DFT results

- gaseous TiF4(C2H4), name: (ethylene)tetrafluorotitanium: ωB97X-D3(BJ) shortest Ti-F distance (center to ligand) 1.744 Å, longest Ti-F distance (center to ligand) 1.757 Å, shortest Ti-C distance (center to ligand) 2.994 Å, longest Ti-C distance (center to ligand) 3.011 Å, smallest C2H4-Ti-F angle 74 degrees, largest C2H4-Ti-F angle 176 degrees